Ru substituting for Ti at the coincidence interface of C54 TiSi2(001) with Ti-terminated TiN(111), solute coverage of one atom per 1.38 nm², surface unit cells matched 7:19, relative rotation 4.2°, -3.1% and -3.6% strain on TiN, a < b < c setting by r²SCAN (remark: not checked against measurements; an idealized interface, with no sites tried inside the TiN; may not be fully relaxed; the host has moments that may be an artifact; the interface was relaxed in a higher electronic state; the conductor would break within itself first) -> free-surface segregation energy from a substitutional site in bulk TiSi2 (negative if bound) (solute on the TiN fracture surface) 1.15 eV